{"formula": "Cu₂GeS₃", "sg": "No. 44", "case": "C replacing S (next to 2 Cu and 2 Ge), 1-in-15 replacement", "xc": "r2SCAN", "lattice constant a [Å]": 3.638, "lattice constant b [Å]": 10.97, "lattice constant c [Å]": 5.317, "mean distance from the doped site to its 4 nearest neighbours [Å]": 1.941, "change in volume per atom [%]": -3.405}